Simulation summary

C19H10BrCl3O (space group P-1) | r2SCAN + SOC | valence-band spin-splitting energy: 0.00 meV | spin-splitting parameter α of the valence band: 0.00 eV Å | spin-orbit-induced spin splitting in the conduction band: 0.00 meV | CB spin-splitting coefficient α: 0.00 eV Å
C4H10ClNO3 (space group P21) | r2SCAN + SOC | valence-band spin-splitting energy: 4 meV | spin-orbit-induced spin splitting in the conduction band: 0.00 meV